{"formula": "Ag2ReF6", "sg": "P-3m1", "xc": "r2SCAN", "volume [Å³ per atom]": 13.1}
{"formula": "Co₃Ta₂V", "sg": "P6₃/mmc", "xc": "r2SCAN", "density of states within about 0.4 eV of the Fermi level [states/eV per atom]": 1.085}
{"formula": "Mo₄SSe₉Ti", "sg": "P3m1", "xc": "r²SCAN+rVV10", "density of states within about 0.4 eV of the Fermi level [states/eV per atom]": 0.498, "shear modulus (Hill average) [GPa]": 29.52, "Young's modulus (Hill average) [GPa]": 72.32, "elastic constant C11 [GPa]": 146.7, "elastic constant C12 [GPa]": 9.92, "elastic constant C13 [GPa]": 24.97}
{"formula": "ordered CsCaP₀.₅As₀.₅", "sg": "I4̄m2", "xc": "r2SCAN", "volume [Å³ per atom]": 36.1}
{"formula": "Bi₂CdO₆", "sg": "P3̄1m", "xc": "WC", "remark": "doubtful: it includes the strain energy of another functional's geometry", "energy of formation [eV per atom]": -0.79}
{"formula": "Au₂Ni", "sg": "I4/mmm", "xc": "r2SCAN", "density of states within about 0.4 eV of the Fermi level [states/eV per atom]": 1.151}
{"formula": "Co₄Rh₅Zn", "sg": "P4/mmm", "xc": "PBEsol+DMFT", "largest lasting moment of a d shell in the paramagnet [μB]": 0.853, "largest instantaneous moment of a d shell [μB]": 1.697, "mass enhancement of the quasiparticles": 1.966}
{"formula": "BiGaIn₄P₄", "sg": "R3m", "xc": "SevenNet-0 (machine-learned potential)", "bulk modulus [GPa]": 50}
{"formula": "CrRh₃", "sg": "Pm3̄m", "case": "+3.6% uniaxial strain along [111], other dimensions held", "xc": "r2SCAN", "density of states within about 0.2 eV of the Fermi level [states/eV per atom]": 1.052, "mean Fermi velocity [10⁵ m/s]": 4.773, "spin polarisation near the Fermi level [%]": 24.22, "largest spin moment on one atom [μB]": 3.030, "energy relative to the unstrained cell [meV/atom]": 22.99, "uniaxial stress, positive in tension [GPa]": 14.43}
{"formula": "Hf₃Si", "sg": "Cmcm", "xc": "PBEsol", "energy of formation [eV per atom]": -0.33}
{"formula": "Cu₇O₁₂Sc", "sg": "Im3̄", "case": "+3% biaxial strain in the (110) plane", "xc": "r2SCAN", "remark": "doubtful", "energy relative to the unstrained cell [meV/atom]": 14.89}
{"formula": "CH₇N₇O₄", "sg": "Pc", "case": "at 2 GPa", "xc": "DD-r²SCANH", "calculated smallest direct gap [eV]": 5.431}